First-principles data

Σ3 (111)[11̄0] symmetric tilt CSL boundary in CsCl-type RhAl with Rh substituted by Mn, solute at the most compressed Rh site of the GB, 1 atom per 0.61 nm² | r2SCAN (remark: not checked against measurements; the solute relaxes over 1 Å off that site) | energy change on moving the solute from a substitutional site in bulk RhAl to the segregation site -0.36 eV